Computed values

[a learned potential] amorphous Si20Ge13S67: specific mass = 1.841 g cm⁻³, atomic density (N) = 30.34 atoms/nm³, ⟨CN⟩ = 2.678